{"compound": "Hf₃Ge₃N₈", "space_group": "C2", "method": "GLLB-SC", "theoretical min. direct gap [eV]": 3.533}
{"compound": "Li₂SnWO₆", "space_group": "P4/m", "method": "LAK", "theoretical energy band gap [eV]": 3.15}